{"compound": "the reaction Ru(C2H5)Cp(CO)2* → Ru(CH3CH)Cp(CO)2* + H* on Ru(10-15) precovered with 8.9 CO per nm²", "system": "1.69 nm² cell", "method": "RPBE//rev-vdW-DF2", "remark": "it binds differently on the clean surface; the top lies below the separated reactants or products", "difference in gas-referenced transition-state energy between the covered and clean surfaces (covered − clean) [eV]": 2.22}